Simulation summary

Formula & Symmetry & System & Theory & Density of states within about 0.4 eV of the Fermi energy [states/eV per atom] \\
\hline
HfZrNbN₃ & P6̄m2 & neutral vacancy on the zirconium sublattice (VZr), 48-atom cell & HSE & 0.213 \\
Sr2Pd3AuGa4 & P-4m2 & Al substituting for Ga (site 1 of 3), 1 in 16 & r²SCAN & 0.480 \\
Hf₃S₂SeTe₃ & P31m & neutral selenium-on-tellurium antisite (SeTe), 27-atom cell & rVV10 & 0.219 \\
Sr₆IrRh & Amm2 & neutral carbon interstitial (Cᵢ), 24-atom cell & r²SCAN & 0.643 \\